Calculated properties

DFT (PBEsol) gives BaSrCa2Zn2N4 (Amm2) a hole mass (harmonic mean over directions) of 0.679 m_e, a shear modulus (Hill average) of 30.53 GPa, a Young's modulus (Hill average) of 79.95 GPa, a highest zone-centre vibration of the computed cell of 689.7 cm⁻¹, an energy of mixing from SrCaZnN2 and BaCaZnN2 in the I4mm structure of 11.88 meV/atom and a Poisson's ratio (Hill average) of 0.309.